Calculated properties

crystal	symmetry	system	functional	remark	static relative permittivity	lab value
AgSbF₆	R-3, no. 148	under an applied pressure of 6 GPa	DFT (PBEsol)	-	5.7	-
SrCa₂As₂	P-3m1, no. 164	-2.4% isotropic strain within the (0001) plane	r²SCAN+D3(BJ)-ATM	-	12.2	-
Ba2PdPtH8	C2/m	-	r2SCAN meta-GGA	-	11.1	-
BaCa3Se4	P4/mmm	at 8 GPa	DFT (PBEsol)	-	13.4	-
K₂GeCl₆	I4/m, no. 87	shear strain of +3% between the [100] and [001] directions	DFT (PBEsol)	-	7.6	-
MgTeO₄	I-4, no. 82	-	DFT (PBEsol)	-	3.9	-
Ga₂Se₂Te	I4₁md, no. 109	+4.5% isotropic strain within the (100) plane	r2SCAN meta-GGA	-	8.7	-
AgCNS	R3m, no. 160	uniaxially strained by +1.5% along [1-100]	DFT (PBEsol)	-	5.7	-
TlRhF₆	R-3, no. 148	-	DFT (PBEsol)	doubtful	11.1	-
LuGaNb2O8	Cm	-	r2SCAN meta-GGA	-	19.4	-
MgSnHg₂S₄	I-42m, no. 121	-	DFT (PBEsol)	-	18.0	-
NaNCO	R-3	at 4 GPa	r2SCAN meta-GGA	-	3.7	-
Be₂LiGaSe₄	I-42m, no. 121	-	DFT (PBEsol)	-	8.7	-
Föppl-structure LiO	-	-	DFT-LDA	-	8.4	-
CaWO4	P2/c	-1.6% biaxial strain in the (100) plane	r2SCAN meta-GGA	-	13.5	unstrained CaWO4 (I41/a): static permittivity 10 (ceramic, microwave frequency, sintered 1150 C)
CaInO₆I	P312, no. 149	-	GAM	-	9.8	-